Simulation summary

Crystal & Symmetry & Case & Theory & d$_{min}$(Te–Pb), q = 0 [Å] & off-center distance of the Te dopant, charge state 0 [Å] \\
\hline
galena (PbS) & Fm$\bar{3}$m & $\mathrm{Te_{S}}$ & DD-RSH-CAM & 3.11 & 0.01 \\